Simulation summary

* triclinic GeV2O6 in P-1: r2SCAN+U (remark: the magnetic order is undecided) net magnetization 0.22 μB/atom
* cubic K12SiTe3F10 in Im-3m: hybrid DFT (HSE06) net magnetization 0.00 μB/atom
* monoclinic Cs18Br19 in P2/m: r2SCAN+rVV10 net magnetization 0.00 μB/atom
* trigonal Ga2La3Se7 in P3: r2SCAN+rVV10 net magnetization 0.00 μB/atom
* orthorhombic RhCaAs in Pnma: DFT (r2SCAN) net magnetization 0.00 μB/atom
* monoclinic In2Zn2Te5 in C2: r2SCAN+rVV10 net magnetization 0.00 μB/atom
* tetragonal TaHf2Ge2 in P4/mbm: DFT (r2SCAN) net magnetization 0.00 μB/atom
* hexagonal W7N8 in P6_3/mmc: DFT (r2SCAN) net magnetization 0.00 μB/atom